Calculated properties

Within HSE, rhombohedral CrInO3 in #148 is found to have a theoretical smallest direct gap of 3.89 eV.

CrKr2F10 in R-3m was studied in r²SCANh, where its theoretical smallest direct gap equals 1.96 eV, its theoretical SOC-corrected band gap equals 1.88 eV, its volumetric mass density equals 2.81 g/cm³ and its signed distance to the hull of all other phases (positive above) equals 30 meV per atom.

Within HSE, tetragonal CuLi2TaTe4 in #111 is found to have a theoretical smallest direct gap of 2.46 eV.

Within HSE, tetragonal MnPRb in #129 is found to have a theoretical smallest direct gap of 1.94 eV.

As measured, CoSb3 (Im-3) has a band gap of 0.23 eV (skutterudite). Within r²SCAN, CoSb3 skutterudite is found to have a theoretical smallest direct gap of 0.43 eV.

Within HSE, orthorhombic InSbSe in #62 is found to have a theoretical smallest direct gap of 1.49 eV.

Within HSE, tetragonal As4Ba2Si in #122 is found to have a theoretical smallest direct gap of 1.30 eV.

Within HSE, orthorhombic Cs2PbZn in #63 is found to have a theoretical smallest direct gap of 0.62 eV, a theoretical SOC-corrected band gap of 0.58 eV, a volumetric mass density of 4.81 g/cm³ and a signed distance to the hull of all other phases (positive above) of -4 meV per atom.

monoclinic Ca2O7Ta2 in #4 was studied in HSE, where its theoretical smallest direct gap equals 4.94 eV.

Within HSE, orthorhombic Rb2Te2 in #55 is found to have a theoretical smallest direct gap of 1.09 eV and a theoretical SOC-corrected band gap of 0.96 eV.

orthorhombic Hg2Se5Zn3 in #44 was studied in HSE, where its theoretical smallest direct gap equals 1.16 eV.

Within HSE, chalcopyrite As2GeMg is found to have a theoretical smallest direct gap of 1.51 eV.